When the (110) surface plane of Al2Pd3 (I4/mmm) (4.4 Å film) is calculated with PBE, the mean nearest-neighbour (NN) spacing is 2.516 Å, the film thickness t from the outermost nuclear positions is 2.161 Å and the minimum nearest-neighbour distance is 2.483 Å.

We ran PBE on the (110) surface plane of ordered Sn0.5Si0.5O2 (I4_1/amd) (9.3 Å film) and found that its mean nearest-neighbour (NN) spacing is 1.742 Å, its film thickness t from the outermost nuclear positions is 8.948 Å and its minimum nearest-neighbour distance is 1.652 Å.

When the (10-11) surface plane of Au4Ag (R-3m) (5.0 Å film) is calculated with PBEsol, the mean nearest-neighbour (NN) spacing is 2.752 Å, the film thickness t from the outermost nuclear positions is 4.372 Å and the minimum nearest-neighbour distance is 2.743 Å.

When a two-dimensional (2D) nanosheet of ScSbSeTe2 (Cm) (2 layers) is calculated with PBE+D3(BJ), the mean nearest-neighbour (NN) spacing is 2.879 Å, the separation of the outermost nuclei along the surface normal is 16.79 Å and the average interlayer spacing is 9.899 Å.